Simulation summary

According to r²SCAN+rVV10, a (10-17)-oriented rhombohedral As2Te2S surface (R-3m, no. 166) (terminated by Te over As) has a γ_surf of 0.3 J/m2.